First-principles data

| crystal | space group | case | method | remark | result |
|---|---|---|---|---|---|
| Ta<sub>4</sub>NiPt<sub>3</sub>Si<sub>4</sub> | P-43m | - | SCAN | doubtful: it includes the strain energy of another functional's geometry | formation energy -0.5 eV per atom |
| CsH | P6<sub>3</sub>/mmc | (10-10) face, 18.6 Å thick layer | LDA | - | ionization energy 2.0 eV |
| CeCr<sub>2</sub>CSi<sub>2</sub> | P4/mmm | neutral Si antisite on the C site, supercell size: 24 atoms, reference: pure elements | GGA-PBEsol | - | formation energy 1.7 eV |
| Ca<sub>2</sub>BiO<sub>4</sub> | I4<sub>1</sub>/amd | Sb substituting for Bi, 1 of 4 replaced | r²SCAN | - | lattice constant a 6.725 Å; lattice constant c 9.553 Å; mean distance from the doped site to its 4 nearest neighbours 1.904 Å; change in volume per atom -0.813 % |